First-principles data

We ran PBE+D3(BJ) on a neutral Se-on-S antisite (site 1 of 4) in trigonal S2SeSn2Te [P3m1] (calculated in a cell of 36 atoms) and found that its mean outward shift of the defect site's first shell of neighbours is 0.038 Å and its largest shift of a host atom is 0.065 Å.